First-principles data

crystal  case  method  QTAIM (Bader) charge of the reacting N atom at the transition state [e]  QTAIM (Bader) charge of the reacting H atom at the transition state [e]  QTAIM (Bader) charge of the reacting Si atom at the transition state [e]  QTAIM (Bader) charge of the reacting C atom at the transition state [e]
β-Si3N4(0001) with 6.0 surface NH2 and 6.0 surface NH species per square nanometre  reaction N-H* + SiMe3Cl → N-SiMe2Cl* + CH4 (first ligand exchange), 1.50 nm² cell  r²SCAN+rVV10  -1.88  0.40  2.96  -0.49